DFT results

## CsK2Cl3 [Immm], (010) surface, 13.1 Å film
optPBE-vdW results
calculated band gap: 4.45 eV

## ScHfP2 [R-3m], (10-10) surface, d_slab = 6.4 Å
PBEsol results
density of states within about 0.2 eV of the Fermi level: 0.703 states/eV per atom

## LaBr3, (0001)-oriented film, film thickness ~11 Å
HSEsol results
ionization potential: 7.18 eV

## Hf6ZrTi2 [P6/mmm], (11-20) surface, d_slab = 9.7 Å
HSEsol results
density of states within about 0.2 eV of the Fermi level: 0.929 states/eV per atom

## RaAg2SiSe4 [I222], (1 0 0) surface, d_slab = 10.3 Å
r2SCAN results
remark: doubtful: the cells may differ in a second way, such as a distortion that only some of them made, so their differences needn't come from the stated change
ionization potential: 4.92 eV

## Mg3TaIr4 [P4/mmm], Fe replacing Ir, 1 out of 16
r2SCAN results
density of states within about 0.4 eV of the Fermi level: 0.286 states/eV per atom
spin polarisation near the Fermi level: -16.08 %
net spin moment of the cell: 1.757 μB
largest spin moment on one atom: 2.301 μB

## TaW7 [P-4m2], Zr replacing Ta, 1 out of 4
PBEsol results
substitution energy: 0.65 eV

## Ni3P [Cmcm], (001) surface, 16.4 Å film
PET-OMat-S (machine-learned potential) results
surface energy: 1.94 J/m2